Computed values

Q: What does r2SCAN+rVV10 give for a Hf(Pb) center (site 1 of 2) in lead tetroxide (Pb3O4) (space group Pbam) (1 in 12)?
A: The substitution energy E_sub is -7.6 eV.

Q: What does hybrid DFT (HSE06) give for a Ga(Si) center in SrZnSi (strontium zinc silicide) (space group P63/mmc) (1 in 8)?
A: The substitution energy E_sub is 0.5 eV.

Q: What does rev-vdW-DF2 give for Cd substituting for As in β-As2Te3 (space group R-3m) (1 in 14)?
A: The substitution energy E_sub is -0.4 eV.

Task: estimate the SevenNet-0 (machine-learned potential) result for a Sb(As) center in ScZr2As (scandium zirconium arsenide) (space group Cmcm) (1 in 6).
Answer: substitution energy E_sub 1.0 eV

Q: What does DFT (r2SCAN) give for a Sr(Ba) center (6-fold site) in β-dibarium titanate (1 in 8)?
A: The substitution energy E_sub is 0.1 eV.

Q: What does MS-PBEl give for a W(Zr) center (site 1 of 2) in intermetallic ScHfZr6 (space group P-6m2) (1 in 18) (remark: doubtful: it includes the strain energy of another functional's geometry)?
A: The substitution energy E_sub is 1.4 eV.

Task: estimate the DFT (LDA) result for a Pb(In) center in In2S2Se (space group C2/c) (1 in 12) (remark: doubtful: it includes the strain energy of another functional's geometry).
Answer: substitution energy E_sub 1.2 eV

Task: estimate the DFT (r2SCAN) result for a Mn(W) center (site 1 of 2) in ordered W1.5Mo1.5Al (space group Pmm2) (1 in 12).
Answer: substitution energy E_sub 0.9 eV

Q: What does PET-OMat-S (machine-learned potential) give for a Ge(Sb) center in Sc3Hf2Sb3 (scandium hafnium antimonide) (space group P63/mcm) (1 in 12)?
A: The substitution energy E_sub is 0.0 eV.

Q: What does vdW-DF3-opt1 give for a Ge(In) center in intermetallic AuCu4In (space group F-43m) (1 in 4)?
A: The substitution energy E_sub is 0.7 eV.

Q: What does SCAN+rVV10 give for Ti substituting for Sb in Na2ScSbTe4 (space group P2/m) (1 in 4) (remark: doubtful: it includes the strain energy of another functional's geometry)?
A: The substitution energy E_sub is -1.6 eV.

Task: estimate the DFT (r2SCAN) result for a Ca(In) center in corundum-type indium sesquioxide (1 in 16).
Answer: substitution energy E_sub -0.5 eV